According to r²SCAN, Sn-site Ga complexed with O-site N in tetragonal rutile SnO2 (charge +4, C1 symmetry, atom: the defect's N, with 2 O as neighbours) has a ∠(O–N–O) of 115 deg.